First-principles data

Compound  Space group  System  Theory  Remark  Substitution energy [eV]
β-As₂BaZn₂  I4/mmm, No. 139  arsenic-site tellurium, 1 in 10  PET-MAD-S 1.6 (machine-learned potential)  -  -0.02
ordered Hf₀.₅Zr₀.₅GeO₄  I-4, No. 82  germanium-site gallium (site 2 of 2), 1 in 4  GGA-PBEsol  -  1.62
Cs₃I₄La₃Si₂  Cc, No. 9  lanthanum-site calcium (site 1 of 3), 1 in 6  PET-OMat-S (machine-learned potential)  -  0.14
ordered Si₀.₂₅Ge₀.₇₅O₂  C2, No. 5  silicon-site aluminum, 1 in 4  GGA-PBEsol  -  2.80
ordered W₀.₅Mo₀.₅S₂  P-6m2, No. 187  sulfur-site arsenic (next to 3 W), 1 in 16  rVV10  -  2.14
Ba₃LiO₉Ru₂  P6₃/mmc, No. 194  ruthenium-site molybdenum, 1 in 4  r²SCAN  not the ground state; doubtful: it includes the strain energy of another functional's geometry  -4.98
Ba2ZrSnO6  P4/mmm  Sc substituting for Ba, 1 in 6  r²SCAN  doubtful: it includes the strain energy of another functional's geometry  2.28
ordered In₀.₅Ga₀.₅AlO₃  R3, No. 146  indium-site cadmium, 1 in 4  GGA-PBE  -  2.89
Be₄PdZn  F-43m, No. 216  zinc-site nickel, 1 in 4  GGA-PBE  -  -0.58
TiN  I4/mmm  S substituting for N, under -0.75% of biaxial strain in the (001) plane, 1 in 16  PET-OMAD-S (machine-learned potential)  -  3.22
Sc₂Se₂Te  -  tellurium-site arsenic in a sheet, 1 in 7  PET-OMat-S (machine-learned potential)  -  0.70
ordered Si₀.₅Ge₀.₅  Amm2, No. 38  silicon-site cobalt (next to 4 Ge), under -1.2% of biaxial strain in the (100) plane ({110} on the underlying cubic axes), 1 in 16  rev-vdW-DF2  doubtful: it includes the strain energy of another functional's geometry  1.30